Calculations on beta-Sr₂GeN₂ (structure optimized with r2SCAN, axes chosen so that c > b > a) with GGA-PBEsol (remark: its Fermi surface is small, so slight doping could change this greatly) yield a ρ₀λ product along a (constant mean free path approximation) of 176 ×10⁻¹⁶ Ω m², a b-axis ρ₀λ figure of merit in the constant-mean-free-path approximation of 1320 ×10⁻¹⁶ Ω m², a ρ₀λ product along c (constant mean free path approximation) of 328 ×10⁻¹⁶ Ω m² and a ratio λ/⟨σ⟩ of mean free path to direction-averaged conductivity (constant λ) of 316 ×10⁻¹⁶ Ω m².